DFT results

Ag₃FrS₂ (#164) by PBEsol => incompressibility 13 GPa
MgCaRb₂F₆ (#225) by PBEsol => incompressibility 62 GPa
HgBiOSe (C2) by MACE-MPA-0 (machine-learned potential) (remark: doubtful) => incompressibility 26 GPa
P2S3 (P-1) by r2SCAN+D3(BJ) => incompressibility 19 GPa
IrCoHf₂Zr₂Si₄ (#21) by PBEsol => incompressibility 161 GPa
Na2KAt3 (P-3m1) by PBEsol => incompressibility 14 GPa
Bi₃Sb₂Se (#164) by PBEsol => incompressibility 59 GPa
Cd₂Sr₂BaO₅ (#12) by MACE-MPA-0+D3(BJ) (machine-learned potential) (remark: doubtful: the cell is unstable against strain in DFT) => incompressibility 94 GPa